atomic H on the Si-terminated hexagonal MoSi2(10-11) surface, H at its most stable site, 1.4 atoms/nm² by rev-vdW-DF2 → z(H) − z(top atoms of clean surface) 0.39 Å, d_min(H–Si) 1.63 Å, d_min(H–Mo) 2.01 Å, Bader effective charge of H -0.54 e